Computed values

According to HSE, cementite-type Pd₃P (r2SCAN structure, axes c < a < b) has a ballistic conductance per area (across the (111) plane) of 0.430 ×10¹⁵ S/m².